Calculated properties

PBEsol + Boltzmann transport with a constant mean free path gives Pt5SnP (P4/mmm) (r2SCAN structure) (remark: not checked against measurements; the lattice has imaginary phonons at 295 K in one or more functionals) a three-axis average of the transverse orbital MR at a field-mean free path product of 100 T nm of 0.66 %, a three-axis average of the transverse orbital MR at a field-mean free path product of 1000 T nm of 27 %, a relative resistivity change from orbital motion in a longitudinal magnetic field, averaged over three axes at Bℓ = 100 T nm of 0.34 % and a relative resistivity change from orbital motion in a longitudinal magnetic field, averaged over three axes at Bℓ = 1000 T nm of 13 %.
DFT (r2SCAN) gives an O atom (bonded to 1 In, 1 Ga and 1 Zn; 3.63 Å from the defect) at an O vacancy (charge +2; the missing O was bonded to 1 In and 2 Zn; nearest metals In at 2.1 Å, Zn at 2.3 Å, Zn at 3.0 Å, Ga at 3.3 Å and Zn at 3.4 Å) in In-Ga-Zn oxide (amorphous, 1:3:6 metal atomic ratio) (remark: not checked against measurements; a learned potential made the glass; without the cell's charged background, about 0.2 eV higher per unit of positive charge; with the core hole its sign may differ) an O 1s binding energy shift in the initial-state approximation, relative to the O mean in the pristine film of 0.58 eV and an O 1s BE shift (initial state only, same atom, defective minus pristine) of 0.49 eV.
optB88-vdW//rev-vdW-DF2 gives CH2NH(ads) → CHNH(ads) + H(ads) on Al-terminated γ-TiAl(110) (remark: the same calculation in rev-vdW-DF2 missed its lab check) an activation barrier relative to the adsorbed reactant of 0.29 eV and a TS energy vs. gas-phase reactant of -1.31 eV.
HSE06 at r2SCAN's lattice predicts that the H_i–V_O center in monoclinic HfO2 (charge -2, at a 4-fold site of O, C1 symmetry, local vibrational mode: the highest of 3) has an ω_harm of 1494 cm^-1.